DFT results

HSE06 hybrid DFT predicts that a fluorine–arsenic defect pair (F_i–As_Si) in low quartz (silica) (charge -1, spin 1/2, about C1 symmetry, nucleus: O with 1 Si at 1.60 Å and 1 As at 1.86 Å, 1.86 Å from the atom with the most spin) (remark: this charge is never the stable one) has a ¹⁷O HFC principal value A_ii (lowest in magnitude) of -57.9 MHz, an oxygen-17 hyperfine interaction tensor eigenvalue with the middle absolute value of -58.1 MHz, a principal component of A(¹⁷O) with the largest absolute value of -123 MHz and a core-polarization contribution to the ¹⁷O isotropic hyperfine coupling constant of 16.9 MHz.

HSE06 hybrid DFT predicts that an oxygen interstitial (O_i) in monoclinic hafnium oxide (charge +1, spin 1/2, about C1 symmetry, nucleus: O with 3 Hf at 2.05 to 2.13 Å and 1 O at 2.30 Å, 2.3 Å from the atom with the most spin) has a ¹⁷O HFC principal value A_ii (lowest in magnitude) of -5.80 MHz, an oxygen-17 hyperfine interaction tensor eigenvalue with the middle absolute value of -6.20 MHz, a principal component of A(¹⁷O) with the largest absolute value of -57.0 MHz and a core-polarization contribution to the ¹⁷O isotropic hyperfine coupling constant of 14.3 MHz.